formula	case	method	remark	quadrupole coupling C_Q of ¹⁷O [MHz]	field-gradient asymmetry η
low-density amorphous InGaZnO4 (5.24 g/cm³)	O atom (bonded to 2 In and 2 Zn; 2.44 Å from the defect) at interstitial H (charge -1; as H on metal; nearest metals Zn at 1.8 Å, In at 1.9 Å, Zn at 2.7 Å, Ga at 2.7 Å and In at 2.8 Å)	r2SCAN	such values missed their lab check; a learned potential made the glass; usually not the lowest form at this charge; includes a lasting rearrangement of the glass	-1.14	0.73